{"compound": "TlInCl2", "space_group": "P4mm", "method": "DFT-HSE06", "calculated Eg^dir [eV]": 1.83}